Computed values

hybrid DFT (HSE06) run on ZnRb₂SiTe₄ (I4̄2m) finished: calculated band gap Eg = 1.94 eV
PET-OMat-S (machine-learned potential) run on AlB₅P₅As (Pm), +2% strain along [010], no Poisson relaxation finished: strain energy per atom = 3.780 meV per atom, longitudinal stress in uniaxial tension (+) or compression (−) = 4.481 GPa
GFN1-xTB (tight binding) run on zinc-blende BeSe (F4̄3m), under biaxial strain of +0.5% in the (001) plane finished: strain energy per atom = 0.442 meV per atom, mean in-plane stress σ∥ (positive = tensile) = 0.842 GPa
hybrid DFT (HSE06) run on Sc₃K₃Se₂STe₃ (Cm), +1.6% strain along [100], no Poisson relaxation finished: calculated band gap Eg = 1.69 eV